Calculated properties

MgCdTe2 (R3m) by the study of doping limits (r2SCAN+rVV10, against HSE06's band edges) -> n-type Fermi-level limit below E_C -0.03 eV, p-type doping limit above the VBM 0.07 eV
tetragonal BeMgP₄Sn₂ (I4̄) by the study of doping limits (r2SCAN, against HSE06's band edges) -> n-type Fermi-level limit below E_C 0.22 eV, p-type doping limit above the VBM 0.59 eV
rhombohedral GaInO₆Zn₃ (R3m) by the study of doping limits (r2SCAN, against HSE06's band edges) -> n-type Fermi-level limit below E_C -0.27 eV, p-type doping limit above the VBM 1.70 eV
AgCdGaTe3 (Cm) by the study of doping limits (r2SCAN+rVV10, against HSE06's band edges) -> n-type Fermi-level limit below E_C 0.16 eV, p-type doping limit above the VBM -0.05 eV
orthorhombic GeO₈Sn₃ (Immm) by the study of doping limits (r2SCAN, against HSE06's band edges) -> n-type Fermi-level limit below E_C -2.13 eV, p-type doping limit above the VBM 0.79 eV
rhombohedral HgS₂Zn (R3m) by the study of doping limits (r2SCAN+rVV10, against HSE06's band edges) -> n-type Fermi-level limit below E_C -0.07 eV, p-type doping limit above the VBM -0.15 eV, max(n-type doping limit below CBM, p-type doping limit above VBM) -0.07 eV
orthorhombic Cu₂KSe₄V (Ama2) by the study of doping limits (r2SCAN, against HSE06's band edges) -> n-type Fermi-level limit below E_C 0.06 eV
columbite-type MgV2O6 (Pbcn) by the study of doping limits (r2SCAN, against HSE06's band edges) -> n-type Fermi-level limit below E_C 0.53 eV, p-type doping limit above the VBM 1.86 eV
CaAu2P4 (Fddd) by the study of doping limits (r2SCAN, against HSE06's band edges) -> n-type Fermi-level limit below E_C -0.20 eV
orthorhombic zinc silicon nitride by the study of doping limits (r2SCAN+rVV10, against HSE06's band edges) -> n-type Fermi-level limit below E_C 0.733 eV, p-type doping limit above the VBM 1.36 eV
monoclinic HgTe₃Zn₂ (Cc) by the study of doping limits (r2SCAN+rVV10, against HSE06's band edges) -> n-type Fermi-level limit below E_C 0.318 eV, p-type doping limit above the VBM -0.45 eV
zinc-blende AlAs (F-43m) by the study of doping limits (r2SCAN+rVV10, against HSE06's band edges) -> n-type Fermi-level limit below E_C -0.56 eV, p-type doping limit above the VBM -0.34 eV